Simulation summary

When Ag2AuZn2 (C2/m) is calculated with r²SCAN, the mean Bader charge on silver atoms is -0.04 e, the mean Bader charge on gold atoms is -0.62 e and the mean Bader charge on zinc atoms is 0.35 e. We ran r2SCAN+rVV10 on LaRhSb (I41md) and found that its spectral width of the indefinite-permittivity range is 0.00 eV and its avg. Im ε_inter for λ from 800 to 2500 nm is 23.